DFT results

HSE03 predicts that monoclinic TaWAl2 (space group No. 6) has a lowest zone-center optical phonon frequency (negative if imaginary) of 133.0 cm⁻¹.
hybrid DFT (HSE06) gives rhombohedral LiIrO2 (space group No. 166) a lowest zone-center optical phonon frequency (negative if imaginary) of -66.93 cm⁻¹.
hybrid DFT (HSE06) gives antiperovskite Ti3AlC (ε_biax = +2.4% in the (001) plane, all other strains zero) a lowest zone-center optical phonon frequency (negative if imaginary) of 196.1 cm⁻¹.
In the lab, La2Te3 (Th3P4 type, I-43d) shows a thermal conductivity of 0.7 W/(m K). DFT (r2SCAN) gives rhombohedral lanthanum sesquitelluride (La2Te3) (space group No. 167) a lowest zone-center optical phonon frequency (negative if imaginary) of 31.96 cm⁻¹, a mean κ_lat (T = 300 K) of 1.365 W/mK, a κ_lat ⊥ c at room temperature of 1.189 W/mK, a c-axis lattice thermal conductivity at room temperature of 1.716 W/mK and an isotropic average of the lattice thermal conductivity tensor at room temperature in the absence of isotopic disorder of 1.371 W/mK.